Calculated properties

[GGA-PBEsol] cubic HfNi₄Au in F4̄3m, lithium incorporated on the nickel sublattice, 1 in 16: density of states within about 0.4 eV of the Fermi energy = 0.735 states/eV per atom
[r²SCAN+SOC] Mg4YPt2 in P42/mnm, In substituting for Mg, 1 in 32: density of states within about 0.4 eV of the Fermi energy = 0.487 states/eV per atom
[HISS] tetragonal Sr₂Cu₃InSn₄ in P4̄m2, zinc incorporated on the copper sublattice (5-fold site), 1 in 12: density of states within about 0.4 eV of the Fermi energy = 0.242 states/eV per atom
[HSE12s] monoclinic W₅Mo₇ in P2/m, neutral molybdenum vacancy (site 2 of 4), 24-atom cell: density of states within about 0.4 eV of the Fermi energy = 0.443 states/eV per atom